Calculated properties

formula	symmetry	system	theory	remark	result
hydroxylated m-ZrO2(-111) with 4.5 bridging OH/nm²	-	band of the Zr-O stretch of O bonded to Hf and Zr (mixed with the antisymmetric Zr-O stretch of O bonded to Hf and three Zr; one mode per cell) at the reacting site before the step O-H* + O-HfCl3* → (O)2HfCl2* + HCl (earlier: HfCl4 binds at O-H and loses Cl as HCl), 1.3 nm² surface cell	PBEsol	not checked against measurements; less sure, as it couples to atoms that were held; rough, from few k-points	infrared intensity (per cell, summed over both in-plane directions) 420 km/mol
N-doped 2H-MoTe2 (P63/mmc) with 1.56% of Te sites substituted (4.1×10²⁰ cm⁻³)	-	layered bulk crystal, periodic neutral dopants, pristine r2SCAN+rVV10 cell, no SOC	LAK on r2SCAN+rVV10 geometries	not checked against measurements	energy of the conduction valley at K relative to the band edge (undoped host) 0.172 eV; change on doping in the energy of the conduction valley at K relative to the band edge -0.085 eV; depth of the valence valley at K below the valence band edge (undoped host) 0.025 eV
Sc(cyclo[CCHCHCHCH])CpCl adsorbed on Sc/Si-terminated ScSi(010) (axes c < a < b)	-	-	rev-vdW-DF2	this method missed its lab check	formation energy (against Sc(s), CH4(g), HCl(g) and H2(g)) 5.01 eV
AlGa7As8	#216	point defect Bi_{Ga}, ordered compound, not a random alloy, Wyckoff site 4a, 4 × As at d_avg = 2.46 Å	G0W0 from r2SCAN + r2SCAN relaxation energies	spin-orbit coupling matters here, and is left out; not converged with the cell's size; not checked against measurements	transition level above valence band (+1/0) 0.89 eV
c-boron nitride	-	H_{i}-H_{i} pair, charge +1, spin 1/2, about C3v symmetry, nucleus: N with 1 H at 0.98 Å and 3 B at 1.54 Å, 3.71 Å from the atom with the most spin	HSE06	this charge is never the stable one	net p spin on the atom (in its PAW sphere) 0.016 electrons
short-circuited metal-insulator-metal stack (metal: Pt(111), insulator: wurtzite AlN(0001))	-	8 cation planes thick, fcc Pt strained to fit the film, abrupt single-domain model, with 1/3 N added for each outermost cation at its top interface	TASK on r2SCAN+rVV10 geometries	not checked against measurements; an electrode reconstructed; such voltages were far off in lab checks, mostly with the wrong sign	built-in voltage (top electron barrier minus bottom, at zero displacement field) -0.76 V
Cu(P(CH3)3)(acac) adsorbed on Al-terminated θ-CuAl2(001) precovered with 2.7 CH3CH(CH2)CH3 per nm²	-	1.83 nm² cell, acac: acetylacetonate	RPBE//rev-vdW-DF2	the same calculation in rev-vdW-DF2 missed its lab check on clean surfaces; the surface itself rearranges; a bond is so stretched that an adsorbate may be little more than its pieces; the layer rearranges into a higher form than its reference, and a lower one may exist; an adsorbed state may be short-lived; it may split as it lands; the search may have missed a lower arrangement of the layer	adsorption energy (negative if bound) -0.15 eV; change in adsorption energy from the clean surface (positive if weaker) 1.61 eV
amorphous In-Ga-O with In:Ga = 1:5	-	O atom (neighbours Ga at 1.90 Å (which has 4 O), Ga at 1.93 Å (4 O), Ga at 2.12 Å (5 O), In at 2.20 Å (6 O)), defect-free, melt-quenched sample 7, broadened by 1 eV, energy scale aligned to the experimental peak of ZnO	r2SCAN with half a core hole	such values missed their lab check; a learned potential made the glass	onset of the O K-edge absorption (where the cross-section reaches 0.25 Mb) 533.03 eV; centroid of the O K-edge absorption (over 528 to 548 eV) 539.16 eV; peak energy of the O K-edge absorption (1st of 2 peaks) 534.6 eV; peak energy of the O K-edge absorption (2nd of 2 peaks) 537.5 eV